DFT (PBEsol) run on α-quartz SiO2(0001) with 9.7 geminal silanols per nm², band of the O-H stretch of hydrogen-bonded OH bonded to Si (the lower in wavenumber of 2 such; 4 modes per cell) at the reacting site before the step O-H* + HfCl4 → O-HfCl3* + HCl, 1.4 nm² cell (remark: not checked against measurements) finished: absolute IR intensity A per cell (E-field perpendicular to the surface) = 15 km/mol
rev-vdW-DF2 run on Si(100)-(2×1), with one NH2 and one H on each dimer, and every NH2 on the same side of the row, band of the wag of NH2 bonded to Si (the higher in wavenumber of 2 such; one mode per cell) at the reacting site after the step N-H* + MoO2Cl2 → N-MoO2Cl* + HCl, 1.2 nm² cell (remark: not checked against measurements; the product may have lower forms) finished: absolute IR intensity A per cell (E-field perpendicular to the surface) = 25 km/mol
rev-vdW-DF2 run on β-Si3N4(0001) with 6.0 NH2 and 6.0 NH per nm², band of the N-H stretch of weakly hydrogen-bonded NH2 bonded to Si (one mode per cell) at the reacting site after the step N-H* + HfI4 → N-HfI3* + HI, 1.5 nm² cell (remark: not checked against measurements; the product may have lower forms) finished: absolute IR intensity A per cell (E-field perpendicular to the surface) = 28 km/mol
DFT (PBEsol) run on hydroxylated monoclinic HfO2(-111) with terminal and bridging OH densities of 2.3 and 2.3 nm⁻² respectively, band of the Hf-Cl stretch of Cl bonded to Hf (mixed with the skeletal bend at Hf bonded to two Cl and three O; 2 modes per cell) at the reacting site before the step (O)2HfCl2* + H2O → (O)2HfCl(OH)* + HCl (earlier: HfCl4 binds at O-H and loses Cl as HCl, then the grafted group loses Cl as HCl to another O-H), cell area 1.3 nm² (remark: not checked against measurements; less sure, as it couples to atoms that were held) finished: absolute IR intensity A per cell (E-field perpendicular to the surface) = 38 km/mol